[LDA] GaLiO2 [R-3m, rhombohedral]: calculated bandgap = 2.97 eV [expt.: GaLiO2 (Pna21): band gap 5.2 eV]
[HSE06] Ru8Si [I4/mmm, tetragonal]: calculated bandgap = 0.00 eV